{"compound": "Ni7LiCu4", "space_group": "Pmm2", "method": "HSE06", "remark": "doubtful: it includes the strain energy of another functional's geometry", "ΔE_mix vs. Pmm2 Ni7Cu5 and Pmm2 Ni7Li5 [meV atom⁻¹]": -13.82}